Computed values

indium aluminum chromium telluride (In2AlCrTe6) (C2/c) / r2SCAN+rVV10 / quadrupole coupling size (Al): 4.57 MHz / highest NQR line (Al): 1.37 MHz / field gradient Vzz (Cr): 1.13 ×10²¹ V/m² / field gradient's asymmetry (Cr): 0.50 / quadrupole coupling size (Cr): 4.10 MHz / highest NQR line (Cr): 2.14 MHz
VFeNiGa intermetallic (I-4m2) / r²SCAN / volume: 12.0 Å³/atom
C9H13F6N2O2PRu (P1) / r2SCAN+rVV10 / nearest neighbours (N–H): 1.02 Å / nearest neighbours (H–C): 1.08 Å / nearest neighbours (C–O): 1.23 Å / nearest neighbours (P–F): 1.61 Å / nearest neighbours (Ru–O): 2.10 Å
Pd3InAl (P21/m) / r²SCAN / unscreened plasma energy of free electrons: 5.37 eV / least unscreened plasma energy over polarisations: 4.64 eV / plasmonic quality −ε1/ε2 at 633 nm: 0.59 / sunlight absorbed by an opaque piece: 33 % / daylight through a 10 nm film: 34 % / width of hyperbolic range: 0.00 eV
Mg2HfIn3 intermetallic (Cmmm) / r²SCAN / nearest neighbours (Hf–In): 3.09 Å / nearest neighbours (Mg–In): 3.09 Å
KOs2O6 (Fd-3m) / HSE / calculated band gap: 0.00 eV [lab value: band gap = 0 eV (β-pyrochlore, a metal, no gap)]
La3AlO6 (Cmc21) / HSE / calculated band gap: 5.80 eV
barium iron chloride (Ba2FeCl6) (P21/c) / r2SCAN+U+rVV10 / distance to the next valence band of its spin: 0.57 eV
Sc4Rh2Pt3 (C2/m) / r²SCAN / field gradient Vzz (Rh): -9.63 ×10²¹ V/m² / field gradient's asymmetry (Rh): 0.48
Sc2Ta4Al3C3 (C2/c) / r²SCAN / mean Bader charge (Sc): 1.60 e / mean Bader charge (Ta): 1.06 e / mean Bader charge (Al): -0.47 e / mean Bader charge (C): -2.01 e
ZrPdCu2 intermetallic (Cmcm) / r²SCAN / field gradient Vzz (Zr): 3.08 ×10²¹ V/m² / field gradient's asymmetry (Zr): 0.15 / quadrupole coupling size (Zr): 13.1 MHz / highest NQR line (Zr): 3.92 MHz / field gradient Vzz (Pd): 20.7 ×10²¹ V/m² / field gradient's asymmetry (Pd): 0.06
yttrium copper selenide (YCuSe2) (P1) / r²SCAN / nearest neighbours (Cu–Se): 2.37 Å / nearest neighbours (Y–Se): 2.83 Å
Sc6SiP2Se3 (C2/m) / r²SCAN / elastic constant (C44): 82.5 GPa / elastic constant (C55): 55.3 GPa / elastic constant (C66): 51.0 GPa / elastic constant (C15): 15.1 GPa / elastic constant (C25): -7.5 GPa / elastic constant (C35): -5.8 GPa
Hf3CoIn intermetallic (P21/m) / r²SCAN / interband ε2 (0.5 eV): 68 / interband ε2 (0.75 eV): 47 / interband ε2 (1 eV): 34 / interband ε2 (1.25 eV): 27 / interband ε2 (1.5 eV): 24 / interband ε2 (2 eV): 20
Cr5Rh6Pd (Immm) / r²SCAN / volume: 13.7 Å³/atom
C6H15Cu6NS5 (P-1) / HSE / calculated least direct gap: 2.62 eV / calculated band gap with spin-orbit coupling: 2.50 eV
hexagonal vanadium disilicide / r²SCAN / absorption of a small sphere in water (400 to 700 nm): 9.1 μm²/μm³ / absorption of a small sphere in water (700 to 1350 nm): 3.0 μm²/μm³
Cu2CoFe3(PO4)6 (R3) / HSE / calculated band gap: 1.06 eV
A-site-ordered perovskite YCu3Mn4O12 (Im-3) / r²SCAN / mean spins with what they induce (Mn): 2.49 μB
Sr2Pt intermetallic (Fm-3m) / r²SCAN (remark: metallic, and in good metals electrons carry most of the heat) / bulk over shear modulus: 2.59 / longitudinal sound speed: 3.04 km/s / transverse sound speed: 1.54 km/s / mean sound speed: 1.72 km/s / Debye temperature: 160 K / minimum lattice thermal conductivity: 0.33 W/(m K)
CaCu2ZnSi (Imm2) / r²SCAN / width of hyperbolic range: 0.00 eV / mean interband ε2 from 800 to 2500 nm: 19
CsC2N5 (C2/c) / r²SCAN / elastic constant (C11): 27.4 GPa / elastic constant (C12): 9.7 GPa / elastic constant (C13): 8.5 GPa / elastic constant (C22): 49.3 GPa / elastic constant (C23): 7.2 GPa / elastic constant (C33): 18.2 GPa
GaSn2 intermetallic (R-3m) / r²SCAN / resistivity times mean free path along worst axis: 7.89 ×10⁻¹⁶ Ω m²
Nb9O21(AsO4) (C2) / r²SCAN / formation energy: -2.75 eV/atom